First-principles data

orthorhombic InAlPAs [Pmm2] by PET-MAD-S 1.6 (machine-learned potential) => ΔHf -0.51 eV atom⁻¹
In3Al2P4As [Imm2] by PBEsol => K0 72 GPa